Computed values

| Compound | Space group | Case | Theory | Remark | Ionization potential [eV] |
|---|---|---|---|---|---|
| Ge₂IBr₃ | - | isolated sheet | DFT (PBEsol) | - | 6.09 |
| BiSbSeTe₂ | R3m, no. 160 | isolated sheet, 3 ML | DFT (r2SCAN) | doubtful | 4.76 |
| Sr3As4 | Fdd2 | (010) surface, 8.9 Å film | HSE06@PBE | - | 3.62 |
| GaScS₃ | P3m1, no. 156 | isolated sheet, layer number N = 1 | DFT (LDA) | doubtful | 7.14 |